Simulation summary

CrSnF<sub>7</sub> (chromium tin fluoride) in C222<sub>1</sub> by r2SCAN+U+rVV10 -> net moment 0.0 μB/atom
PtO(SeO<sub>4</sub>) in P2<sub>1</sub>/c by r2SCAN+rVV10 -> net moment 0.0 μB/atom
YCoGe (yttrium cobalt germanide) in Pnma by DFT (PBEsol) -> net moment 0.0 μB/atom
In<sub>6</sub>B (indium boride) in Cm by r2SCAN meta-GGA -> net moment 0.0 μB/atom
Co8Ni5 in R-3m by r2SCAN meta-GGA -> net moment 1.5 μB/atom
YAlO<sub>3</sub> (yttrium aluminum oxide) in Imma by r2SCAN meta-GGA -> net moment 0.0 μB/atom
Be(SCN)<sub>2</sub> in P3m1 by r2SCAN+rVV10 -> net moment 0.0 μB/atom
Li<sub>4</sub>OCl<sub>2</sub> in I4/mmm by r2SCAN meta-GGA -> net moment 0.0 μB/atom
MgZnS<sub>2</sub> (magnesium zinc sulfide) in I-42d by r2SCAN+rVV10 -> net moment 0.0 μB/atom
InZrSbO<sub>6</sub> in P4<sub>2</sub>nm by r2SCAN+rVV10 -> net moment 0.0 μB/atom
Mn2Rh3O7(OH) in Cm by r2SCAN meta-GGA (remark: the magnetic order is undecided) -> net moment 0.0 μB/atom
MnCo<sub>2</sub>B (manganese cobalt boride) in Amm2 by r2SCAN meta-GGA -> net moment 0.0 μB/atom
La<sub>3</sub>Si<sub>3</sub>Sb in C2/m by r2SCAN meta-GGA (remark: the magnetic order is undecided) -> net moment 0.0 μB/atom
B<sub>12</sub>OS in R3m by r2SCAN+rVV10 -> net moment 0.0 μB/atom
VO<sub>2</sub>F in Cc by r2SCAN meta-GGA -> net moment 0.0 μB/atom
intermetallic K<sub>2</sub>ZnSn in Cmcm by r2SCAN meta-GGA -> net moment 0.0 μB/atom